DFT results

GGA-PBEsol run on SiGe5 in P21 finished: CBM effective mass = 0.11 m_0
GGA-PBE run on MnFePtNi in No. 47, [100] axis strained uniaxially by +1.6% finished: volume per atom = 13.1 Å³/atom